{"formula": "alpha-Al2O3", "sg": "No. 167", "case": "carbon–carbon defect pair (C_{O}–C_{O}), charge +1, C1 symmetry, local vibrational mode: the only one, mainly a stretch of C-C", "xc": "HSE06 at r²SCAN's lattice", "remark": "its lab check passed, but had no case like this", "harmonic vibrational wavenumber [cm^-1]": 1584}
{"formula": "hydroxylated α-cristobalite SiO2(101) (single silanols, 4.9 OH/nm²)", "case": "band of the O-H stretch of weakly hydrogen-bonded OH bonded to Si (2 modes per cell) at the reacting site after the step O-MoCl4* + SiH4 → O-MoHCl3* + SiH3Cl (earlier: MoCl5 binds at O-H and loses Cl as HCl), slab model with a cell area of 1.6 nm²", "xc": "GGA-PBEsol", "remark": "such values missed their lab check in r2SCAN+rVV10; the product may have lower forms", "harmonic freq. (intensity-weighted avg.) [cm^-1]": 3556}
{"formula": "uncovered (110) face of molybdenum", "case": "band of the antisymmetric deformation of CH3 bonded to Mo and Si (the higher in wavenumber of 2 such; 2 modes per cell) at the reacting site before the step Cl* + SiMe3* → SiMe3Cl (earlier: SiMe3Cl dissociates at its bond to Cl), slab model with a cell area of 1.1 nm²", "xc": "r²SCAN+rVV10", "remark": "such values missed their lab check in r2SCAN+rVV10", "harmonic freq. (intensity-weighted avg.) [cm^-1]": 1456, "ω_harm (D in place of H) [cm^-1]": 1055}
{"formula": "diamond (C)", "case": "carbon–germanium defect pair (C_{i}–Ge_{C}), charge -2, Cs symmetry, local vibrational mode: the highest of 5 found about its light atoms, mainly a stretch of C-C", "xc": "PBEsol at r²SCAN's lattice", "remark": "the defect has a further local mode, which wasn't calculated", "harmonic vibrational wavenumber [cm^-1]": 1828}
{"formula": "a-InGaZnO4 terminated by OH at an areal density of 6.9 nm⁻²", "case": "band of the symmetric C-H stretch of CH3 bonded to C (3 modes per cell) at the reacting site before the step O-H* + O-SiH2(NHtBu)* → (O)2SiH2* + tBuNH2 (earlier: SiH2(NHtBu)2 binds at O-H and loses NHtBu as tBuNH2), slab model with a cell area of 1.2 nm²", "xc": "rev-vdW-DF2", "remark": "such values missed their lab check in r2SCAN+rVV10; one small patch, and a learned potential made the glass", "harmonic freq. (intensity-weighted avg.) [cm^-1]": 2917}
{"formula": "2H-WSe2", "case": "molybdenum–chlorine defect pair (Mo_{W}–Cl_{Se}), 2H polytype, at the measured lattice, charge +1, Cs symmetry, local vibrational mode: the only one", "xc": "RPBE", "harmonic vibrational wavenumber [cm^-1]": 324}
{"formula": "β-Si3N4(0001) with 6.0 OH and 6.0 NH per nm²", "case": "band of the Si-O stretch of O bonded to Hf and Si (one mode per cell) at the reacting site after the step O-H* + Hf(NMe2)4 → O-Hf(NMe2)3* + HNMe2, 1.5 nm² cell", "xc": "rev-vdW-DF2", "remark": "such values missed their lab check in r2SCAN+rVV10; the product may have lower forms", "ω_harm [cm^-1]": 972}
{"formula": "aminated monoclinic HfO2(001), with 3.8 bridging NH2 and 3.8 bridging OH per nm²", "case": "band of the bend of OH bonded to three Hf (the higher in wavenumber of 2 such; one mode per cell) at the reacting site after the step N-H* + HfCl4 → N-HfCl3* + HCl, 1.1 nm² cell", "xc": "r²SCAN+rVV10", "remark": "such values missed their lab check in r2SCAN+rVV10; the product may have lower forms", "ω_harm [cm^-1]": 1000, "ω_harm (D in place of H) [cm^-1]": 731}
{"formula": "otherwise H-terminated Si0.5Ge0.5(001)-(2×1)", "case": "gain peak (mostly the symmetric Ge-H stretch of GeH3 bonded to Si) in the infrared difference spectrum (after less before, reacting groups only, field normal to the surface, 20 cm-1 line width) of the step Ge2H6(g) → GeH3* + GeH3* (at the two atoms of one dimer (bare Si and bare Si)), slab model with a cell area of 2.5 nm²", "xc": "r²SCAN+rVV10", "remark": "the product may have lower forms", "ω_harm [cm^-1]": 2120}
{"formula": "otherwise hydrogen-covered silicon (110) face", "case": "band of the bend of SiH bonded to Ge and two Si (4 modes per cell) at the reacting site after the step Si2H6(g) → Si2H5* + H* (at two bonded surface atoms (bare Si and bare Ge)), slab model with a cell area of 1.3 nm²", "xc": "rev-vdW-DF2", "remark": "the product may have lower forms", "harmonic freq. (intensity-weighted avg.) [cm^-1]": 606}
{"formula": "Ru(0001) + 1/4 ML O (hcp hollows, 2×2)", "case": "gain peak (mostly the antisymmetric C-H stretch of CH3 bonded to N; the lower in wavenumber of 2 such) in the infrared difference spectrum (after less before, reacting groups only, field normal to the surface, 20 cm-1 line width) of the step Ti(NMe2)4 → Ti(NMe2)3* + NMe2*, slab model with a cell area of 1.0 nm²", "xc": "r²SCAN+rVV10", "remark": "such values missed their lab check in r2SCAN+rVV10; the product may have lower forms", "ω_harm [cm^-1]": 3042}
{"formula": "hydroxylated hexagonal La2O3(0001), with 10.0 OH per nm²", "case": "loss peak (mostly the O-H stretch of OH bonded to three La) in the infrared difference spectrum (after less before, reacting groups only, field normal to the surface, 20 cm-1 line width) of the step O-H* + HfCl4 → O-HfCl3* + HCl, 1.2 nm² cell", "xc": "r²SCAN+rVV10", "remark": "such values missed their lab check in r2SCAN+rVV10; one of several forms of this termination; the product may have lower forms", "ω_harm [cm^-1]": 3809}
{"formula": "adsorbate-free Ge(100) with tilted dimers in a p(2×2) arrangement", "case": "band of the C-H stretch of CH3 bonded to C (one mode per cell) at the reacting site after the step Hf(NEtMe)4 → Hf(NEtMe)3* + NEtMe*, slab model with a cell area of 1.3 nm²", "xc": "rev-vdW-DF2", "remark": "the product may have lower forms", "ω_harm [cm^-1]": 2981}
{"formula": "wurtzite AlN", "sg": "P63mc", "case": "C on N's site next to interstitial H, charge +4, C1 symmetry, local vibrational mode: the highest of 4, mainly a stretch of C-H", "xc": "PBEsol at r²SCAN's lattice", "remark": "the structure may be metastable in r2SCAN", "harmonic vibrational wavenumber [cm^-1]": 3052}
{"formula": "4H-SiC(0001), with one H on each top Si atom", "case": "band of the rock of CH3 bonded to Si (mixed with the antisymmetric Si-C stretch of CH3 bonded to Si; the 2nd highest in wavenumber of 3 such; 2 modes per cell) at the reacting site after the step Si-H* + SiMe3(NMe2) → Si-SiMe3* + HNMe2, 1.0 nm² cell", "xc": "r²SCAN+rVV10", "remark": "the product may have lower forms", "harmonic freq. (intensity-weighted avg.) [cm^-1]": 765}
{"formula": "wurtzite GaN", "sg": "P63mc", "case": "Al on Ga's site next to Si on Ga's site, charge +1, Cs symmetry, local vibrational mode: the highest of 9 found about its light atoms, mainly a stretch of N-Si", "xc": "RPBE at r²SCAN's lattice", "remark": "further local modes may be missing; may lie within the host's longitudinal optical band", "harmonic vibrational wavenumber [cm^-1]": 776}
{"formula": "uncovered (111) face of iridium", "case": "band of the rock of CH2 bonded to C and Ir (mixed with the rock of CH3 bonded to C; one mode per cell) at the reacting site before the step Et* + H* → C2H6 (earlier: C2H6 dissociates at a bond to H), slab model with a cell area of 1.0 nm²", "xc": "r²SCAN+rVV10", "remark": "such values missed their lab check in r2SCAN+rVV10", "ω_harm [cm^-1]": 668, "ω_harm (D in place of H) [cm^-1]": 497}
{"formula": "anatase (TiO2)", "case": "nitrogen–nitrogen defect pair (N_{O}–N_{O}), charge +2, Ci but nearly C2h symmetry, local vibrational mode: the only one, mainly a stretch of N-N", "xc": "RPBE at r²SCAN's lattice", "remark": "its lab check passed, but had no case like this", "harmonic vibrational wavenumber [cm^-1]": 1525}